S6 Ta3 Y2 (#155) | OFR2 | calculated band gap: 0.0 eV
Al1 Pt1 Ta6 (#200), lattice parameters set to V$_6$PtAl values | r²SCAN+rVV10 | calculated band gap: 0.0 eV
zirconium(IV) telluride (#186), uniaxial strain ε = +2.4% along [11-20] | rev-vdW-DF2 | calculated band gap: 0.0 eV
ordered Mg$_{0.4}$Cd$_{0.4}$Zn$_{0.2}$Te (#44) | r²SCAN0 | calculated band gap: 3.1 eV